Calculated properties

| Formula | Space group | Case | Functional | Remark | Total magnetic moment per atom [μB/atom] |
|---|---|---|---|---|---|
| CrTiHfN$_3$ | P3m1, #156 | +2% biaxial strain in the (0001) plane | LAK | doubtful | 0.30 |
| FeNiB2 | I-4m2 | -3% biaxial strain in the (110) plane | DFT (PBEsol) | - | 0.19 |